Compound	Case	Method	Remark	Initial-state In 1s core-level binding energy shift relative to the In average in the defect-free film [eV]	Initial-state ΔBE(In 1s) vs. the same atom without the defect [eV]
amorphous indium zinc oxide with an atomic In:Zn ratio of 1:1	In atom (bonded to 6 O; 3.87 Å from the defect) at an O vacancy with one H 4.1 Å away (charge -1; as H on metal; the missing O was bonded to 2 In and 2 Zn; the metals nearest to the vacant site are Zn at 1.6 Å, In at 1.8 Å, In at 2.5 Å, In at 3.1 Å and Zn at 3.3 Å)	r2SCAN meta-GGA	not checked against measurements; a learned potential made the glass; metals trap two of the electrons, and in HSE06 such forms are almost never as stable as charge +1; without the cell's charged background, about 0.2 eV higher per unit of positive charge; with the core hole its sign may differ	0.06	0.00
amorphous oxide with a metal composition of In:Ga:Zn = 3:1:1	In atom (bonded to 6 O; 2.88 Å from the defect) at interstitial H (charge -1; as H on metal; nearest metals In at 1.7 Å, Ga at 2.4 Å, Ga at 2.9 Å, In at 2.9 Å and In at 3.2 Å)	r2SCAN meta-GGA	not checked against measurements; a learned potential made the glass; usually not the lowest form at this charge; without the cell's charged background, about 0.2 eV higher per unit of positive charge; with the core hole its sign may differ	0.02	0.21